First-principles data

PBE0-D3(BJ)/SMD//B3LYP-D4 run on rupture of the Si–N linkage of Si(NH₂)₂F–N(SiH₃)₂ (a molecular model of silicon nitride) by H₃PO₄ and H₃O⁺ acting together in water, 3 extra explicit H2O, [preassociated etchant] = 1 M, associative mechanism (remark: this method missed its lab check; in ωB97M-V/SMD it lies below a neighboring minimum, so is no barrier from that side) finished: ΔG‡ of TS4 (H transfer) measured from the separated reactants at 25 °C = -85.6 kJ mol⁻¹
r²SCAN-D4/SMD//B3LYP-D4 run on reaction in water in which HF, acting with H₃PO₄, cleaves the Si–N bond of a Si(CH₃)(NH₂)₂-NHSiH₃ cluster used to model SiCN, 3 extra explicit H2O, [preassociated etchant] = 1 M, associative mechanism (remark: this method missed its lab check) finished: ΔG(TS4) vs. separated reactants (Si–N cleavage, 25 °C) = -73.0 kJ mol⁻¹, relative Gibbs energy of the post-reaction complex (25 °C, separated reactants as zero) = -127.5 kJ mol⁻¹
ωB97M-V/C-PCM//B3LYP-D4 run on the aqueous cleavage of the Zr-O bond of ZrF3-OZr(OH)3 (a cluster model of ZrO2) by H2O2 (keeping its O-O bond), 3 further explicit waters, etchant at 1 mol/L, a path on which the metal first binds the new group (remark: this method missed its lab check; includes the metal's uptake of water; the metal may hold too few waters; forms with a further bridge, which can be much lower, were left out) finished: ΔG(TS4) vs. separated reactants (Zr–O cleavage, 25 °C) = -109.7 kJ mol⁻¹
LC-ωPBE-D3(BJ)/SMD//B3LYP-D4 run on Si–N bond cleavage in SiF₃-N(SiH₃)₂ (silicon nitride cluster model) via acid hydrolysis with aqueous H₃O⁺, associative pathway, 6 additional explicit waters, etchant concentration 1 mol/L (remark: this method missed its lab check; probably too high, as the hydronium must stay beside the bond) finished: ΔG(TS4) vs. separated reactants (Si–N cleavage, 25 °C) = 24.0 kJ mol⁻¹, relative Gibbs energy of the post-reaction complex (25 °C, separated reactants as zero) = -9.3 kJ mol⁻¹
r²SCAN-D4/SMD//B3LYP-D4 run on cleavage of the SiHF-Si backbond by NH₂O⁻ in water on an edge of the H-capped Si10 cage model of Si(100), associative pathway, 3 additional explicit waters, etchant concentration 1 mol/L (remark: this method missed its lab check) finished: ΔG‡ of TS4 (H transfer) measured from the separated reactants at 25 °C = -19.5 kJ mol⁻¹, relative Gibbs energy of the post-reaction complex (25 °C, separated reactants as zero) = -107.8 kJ mol⁻¹
LC-ωPBE-D3(BJ)/SMD//B3LYP-D4 run on SiO₂ etching in water (cluster Si(OH)F₂-OSi(OH)₃, Si-O bond broken by 2 HF), 3 extra explicit H2O, [preassociated etchant] = 1 M, associative mechanism (remark: this method missed its lab check; in ωB97M-V/SMD it lies below a neighboring minimum, so is no barrier from that side) finished: ΔG‡ of TS4 (H transfer) measured from the separated reactants at 25 °C = -2.5 kJ mol⁻¹
ωB97M-V/C-PCM//B3LYP-D4 run on aqueous cleavage of the Si-N bond of Si(SiH3)2(NH2)-NHSiH3 (a cluster model of silicon-rich nitride) by water (helped by H3PO4), associative pathway, 3 additional explicit waters, etchant concentration 1 mol/L (remark: this method missed its lab check; in ωB97M-V/SMD it lies below a neighboring minimum, so is no barrier from that side) finished: ΔG‡ of TS4 (H transfer) measured from the separated reactants at 25 °C = 7.5 kJ mol⁻¹
ωB97M-V/C-PCM//B3LYP-D4 run on water attack on the Si-O bond of Si(OH)₂F-OH, assisted by H₃PO₄, in aqueous solution, associative pathway, 3 additional explicit waters, etchant concentration 1 mol/L (remark: this method missed its lab check) finished: ΔG(TS4) vs. separated reactants (Si–O cleavage, 25 °C) = 62.8 kJ mol⁻¹, relative Gibbs energy of the post-reaction complex (25 °C, separated reactants as zero) = 15.3 kJ mol⁻¹